DFT results

Formula; Symmetry; Case; Theory; Remark; Result
polar Pca2₁ Hf0.5Zr0.5O2 containing Ni on 9.38% of cation sites together with compensating O-site vacancies on 4.69% of O sites; -; fully relaxed, one Zr15Hf14Ni3O61 special quasirandom structure (SQS), single-domain, x_1 along the long axis and x_3 along P, with P referenced to fluorite; DFT (PBEsol); "not checked against measurements; the gap is narrow, which makes responses unsure"; "elastic constant C11 323 GPa; elastic constant C22 331 GPa; elastic constant C33 332 GPa; elastic constant C23 115 GPa; elastic constant C13 108 GPa; elastic constant C12 131 GPa"
amorphous Al2O3 with 7.2 OH per nm²; -; "Mo(CO)6 adsorbed on a full inhibitor layer of ethanethiol (bound by EtSH + OH* → C2H5S* + H2O; 4.5 per nm²), less one molecule per cell,, 1.11 nm² cell, gas at 10 Pa"; transition-state theory on ωB97M-V//r²SCAN+rVV10; "not checked against measurements; one patch of a glass that a learned potential made; the slab has a lower form; with estimated vibrations"; log10 of the equilibrium fractional coverage by the intact molecule at 250 °C, ignoring reactions -6.1
cubic ruthenium aluminide; Pm-3m, cubic; freestanding 1.05 nm thick membrane with (110) surface orientation, made, 5-atomic-layer slab, ordered H adsorption on the top side at a coverage of 7.9 × 10¹⁴ atoms/cm²; RPBE on rescaled r²SCAN geometries; functionals differ widely on its moments; max. site magnetic moment 0.00 μB
InGaZnO4 (amorphous, low density, 5.24 g/cm³); -; "O atom (bonded to 3 In; 3.98 Å from the defect) at interstitial H (charge -1; as H on metal; nearest metals Ga at 1.6 Å, In at 2.7 Å, Ga at 2.7 Å, Ga at 2.9 Å and Zn at 2.9 Å)"; LAK on r²SCAN geometries; "such values missed their lab check; a learned potential made the glass; usually not the lowest form at this charge"; ¹⁷O quadrupolar coupling constant C_Q 4.59 MHz
bare Ru(0001); -; "reaction Ta(NMe2)5 → C10H29N5Ta* + H* (by C-H scission; Ta(NMe2)5 = pentakis(dimethylamido)tantalum), 1.01 nm² cell"; rev-vdW-DF2//r²SCAN+rVV10; not checked against measurements; ΔEr for forming the adsorbed products from the non-interacting reactants, with the surface annealed -2.51 eV
gas-phase DEA reaction HfClBr2 + e⁻ → HfBr2 + Cl⁻; -; -; CCSD(T)//ωB97X-D3(BJ); not checked against measurements; thermodynamic energy threshold E_thr at 0 K 1.58 eV
O-atom loss on electron ionization of gaseous MoO2(NH2)2 (products: MoO(NH2)2⁺ + O + 2 e⁻); -; -; B2GP-PLYP-D3(BJ)//ωB97X-D3(BJ); not checked against measurements; thermodynamic energy threshold E_thr at 0 K 13.84 eV
O/ML-MoS2 at 8.6 O per nm²; -; surface unit cell of 1.40 nm²; r²SCAN+rVV10; a rebuilt layer, which a real surface needn't reach; "initial mean Bader charge on lifted surface S with 2 bonds to added O -0.66 e; mean Bader charge of lifted surface S bonded to 2 O from the added atoms, after modification 2.42 e"
cubic indium oxide; -; O self-interstitial, spin magnetic moments of 1 and 0 μB in charge states -1 and -2, respectively; HISS; "one charge is never the lowest (negative U); this method missed its lab check"; "(-/2-) defect level above the top of the valence band 2.45 eV; (-/2-) defect level below the bottom of the conduction band 1.09 eV"
polar Pca2₁ HfO2 containing Sc on 6.25% of cation sites together with compensating O-site vacancies on 1.56% of O sites; -; (111) film, -2% biaxial strain, Hf30Sc2O63 SQS cell, single domain, axis 1 = long axis, axis 3 ∥ P (fluorite reference); DFT-LDA; not checked against measurements; piezoelectric strain coefficient d33,f of a clamped thin film, normal to the film plane -2.01 pm/V
α-silicon nitride; -; Bi on the Si site, 6c site, 4-fold coordinated by nitrogen, average site–N distance 1.74 Å; G0W0@r²SCAN + r²SCAN relaxation energies; "spin-orbit coupling matters here, and is left out; an unsure finite-size correction; the host's gap may be too narrow; not converged with the cell's size; not checked against measurements"; (-/3-) defect level above the top of the valence band 5.81 eV
monoclinic ScAl7N8; Cm, monoclinic; As on the N site, alloy with ordered site occupancy, 2a crystallographic site with 4 adjacent aluminum atoms, 1.94 Å away on average; DD-RSH-CAM; -; "(+/0) defect level above the top of the valence band 1.85 eV; (+/0) defect level below the bottom of the conduction band 4.17 eV"
orthorhombic nickel monosilicide; Pnma, orthorhombic; one F atom captured by the Si monovacancy; PBEsol on rescaled r²SCAN geometries; not checked against measurements; "log₁₀ cv for 50% F trapping at 100 °C (cv in vacancies per host atom) -33.4; log₁₀ cv for 50% F trapping at 400 °C (cv in vacancies per host atom) -18.6; log₁₀ cv for 50% F trapping at 800 °C (cv in vacancies per host atom) -11.8"
4H-SiC(0001) with H on all other sites; -; reaction H(g) + F* → HF(g) (abstraction by a radical) at a surface Si atom, H on an adjacent Si, 0.98 nm² surface cell; r²SCAN+rVV10; -; "qB(reacting Si, TS) 2.85 e; qB(reacting F, TS) -0.84 e; qB(reacting H, TS) 0.46 e"
orthorhombic NbPd2; Immm, orthorhombic; -; PBEsol + Boltzmann transport; the same calculation in r2SCAN missed its lab check; "a-axis phonon-limited resistivity at 295 K 8.49 uOhm cm; ρph along the b axis at 295 K 9.45 uOhm cm; ρph along the c axis at 295 K 19.2 uOhm cm; direction-averaged phonon-limited resistivity at 295 K 10.9 uOhm cm"
MgO; Fm-3m; interstitial N; HSE06 hybrid DFT; "a lower state may be missing; this method missed its lab check on levels"; 300 K emission peak width (FWHM) for capture of a VBM hole by the -1 charge state 0.93 eV
reaction 54 TiAl(s) + Ti(N(CH3)2)4(g) → 27 TiAl2(s) + 4 Ti2N(s) + 12 TiH2(s) + 8 TiC(s); -; -; r²SCAN+rVV10//rev-vdW-DF2; this method missed its lab check, putting depositions too far uphill; "E_elec(products) − E_elec(reactants) -38.40 eV; free energy change of the reaction at 200 °C, 1 bar of each gas -36.69 eV; free energy change of the reaction at 300 °C, 1 bar of each gas -35.93 eV; free energy change of the reaction at 400 °C, 1 bar of each gas -35.21 eV"
clean TiN(100) surface; -; ordered monolayer of the thiol C8H18S (R-SH → RS* + ½ H2, R = octyl), 3.74 × 10¹⁴ molecules/cm², 1 per cell; rev-vdW-DF2; "this kind of calculation missed its lab check; such changes were mostly too negative"; work function change upon coating 1.34 eV
a-HfO2 with OH coverage of 6.7 nm⁻²; -; O atom (bonded to C, and to Hf of the surface) of intact adsorbed EtCOOH, areal coverage of 0.84 per square nanometer; r²SCAN ΔSCF on r²SCAN+rVV10 geometries; "not checked against measurements; one small patch, and a learned potential made the glass"; "core-level O 1s binding-energy shift (relative to O bonded to C in gaseous EtCOOH) -0.74 eV; initial-state part of the O 1s shift (relative to O bonded to C in gaseous EtCOOH) 0.85 eV; final-state (screening) part of the O 1s shift (relative to O bonded to C in gaseous EtCOOH) -1.59 eV"
aqueous conversion of [VO(C6H7O7)(OH)(H2O)]⁺ (distorted octahedral, singlet, ligand bound by 1 alcohol O and 2 carboxyl O, protonated at carboxyl O ×3) to [VO(C6H7O7)(OH)(H2O)2]⁺ (octahedral, singlet, ligand bound by 1 alcohol O and 1 carboxyl O, protonated at carboxyl O ×3); -; "balanced by liquid water; ligand, in any protonation state: citrate"; ωB97M-V/SMD//B3LYP-D4 with no outer waters; not checked against measurements; standard free energy change ΔG° at 25 °C 5.6 kJ mol⁻¹
gas-phase DEA reaction PHCl2 + e⁻ → PHCl + Cl⁻; -; -; ωB97M-V//ωB97X-D3(BJ); not checked against measurements; thermodynamic energy threshold E_thr at 0 K -0.20 eV
polar orthorhombic (Pca21) HfO2 with Lu on 12.5% of the cation sites and Nb on 12.5% of the cation sites; -; fully relaxed, one Hf24Lu4Nb4O64 special quasirandom structure (SQS), single-domain, x_1 along the long axis and x_3 along P, with P referenced to fluorite; r2SCAN meta-GGA; not checked against measurements; "elastic constant C11 338 GPa; elastic constant C22 390 GPa; elastic constant C33 384 GPa; elastic constant C23 124 GPa; elastic constant C13 96 GPa; elastic constant C12 125 GPa"
clean AlN(10-10); -; Cl atom (bonded to Al of the surface) of reacted SiMe3Cl (split into C3H9Si (on Al and N) and Cl (on Al)), areal coverage of 1.08 per square nanometer; HSE06 ΔSCF on r²SCAN+rVV10 geometries; "its lab check passed, but had no case like this; other products may be lower"; chlorine 2p3/2 ionisation energy referred to the adsorbate-free surface's vacuum level after calibration against a single measured line 203.42 eV
gaseous c-C4F8O⁻; -; doublet, much stretched, anion of: octafluorotetrahydrofuran; ωB97X-D3(BJ); -; "lowest Hirshfeld partial charge on any F atom -0.46 e; highest Hirshfeld charge on any F atom -0.08 e; lowest Hirshfeld partial charge on any C atom -0.07 e; highest Hirshfeld charge on any C atom 0.18 e; net Hirshfeld charge on the O atom -0.17 e; minimum Hirshfeld spin population on any F atom 0.00"
the gas-phase dissociative electron attachment e⁻ + ZnMeF → ZnMe + F⁻; -; -; B2GP-PLYP-D3(BJ)//ωB97X-D3(BJ); not checked against measurements; thermodynamic energy threshold E_thr at 0 K 2.14 eV
gas-phase dissociative electron attachment e⁻ + ZnMePh → ZnPh⁻ + CH3; -; -; PBE0-D3(BJ)//ωB97X-D3(BJ); not checked against measurements; thermodynamic energy threshold E_thr at 0 K 1.95 eV
rs-AlN doped with 6.25 cat.% Zn and compensated by V_N on 2.08% of the N sites; -; σ = 0, single SQS configuration, Al45Zn3N47; r²SCAN+rVV10; -; volume per cation 16.66 Å^3
gaseous RuF3; -; name: ruthenium trifluoride; binary-encounter-Bethe (BEB) theory on Hartree-Fock orbitals with an ωB97M-V threshold; "not checked against measurements; Hartree-Fock's electronic state may differ from DFT's"; "total ionization cross section at an incident electron energy of 12 eV 0.0232 Å²; total ionization cross section at an incident electron energy of 15 eV 0.112 Å²; total ionization cross section at an incident electron energy of 20 eV 0.868 Å²; total ionization cross section at an incident electron energy of 30 eV 2.99 Å²; total ionization cross section at an incident electron energy of 50 eV 5.27 Å²; total ionization cross section at an incident electron energy of 70 eV 6.26 Å²"
Si(100)-(2×1), with one H on each dimer atom; -; "band of the rock of CH3 bonded to C (mixed with the N-C stretch of CH3 bonded to N; the lower in wavenumber of 2 such; one mode per cell) at the reacting site after the step Si-H* + Hf(NEtMe)4 → Si-NEtMe* + HfH(NEtMe)3, 1.2 nm² cell"; DFT (PBEsol); "not checked against measurements; the product may have lower forms; rough, from few k-points"; per-cell infrared absorption intensity summed over x and y in the surface plane 63 km/mol
gas-phase DEA reaction GeCl2Br + e⁻ → GeCl2 + Br⁻; -; -; r²SCAN-D4//ωB97X-D3(BJ); not checked against measurements; thermodynamic energy threshold E_thr at 0 K -1.71 eV
isolated neutral Al–Se diatomic system; -; lowest-lying state found, rV(r)/(Z_1Z_2) in atomic units; scalar-relativistic r²SCAN; not checked against measurements; "screening function at r = 0.2 Å 0.265; screening function at r = 0.25 Å 0.207; screening function at r = 0.3 Å 0.162; screening function at r = 0.35 Å 0.128; screening function at r = 0.4 Å 0.103; screening function at r = 0.45 Å 0.0847"
zinc-blende gallium arsenide; F-43m, cubic; As vacancy, energetically preferred configuration in each charge state; HSE06 hybrid DFT; a charge isn't stable at this strain; "ΔEf at -2% biaxial strain in the (001) plane, lowest-energy defect orientation, q = +3, EF = E_VBM 468 meV; strain-induced shift in formation energy for the lowest-energy defect orientation, uniaxial stress along [110], -1% strain, q = +3, EF = E_VBM 238 meV"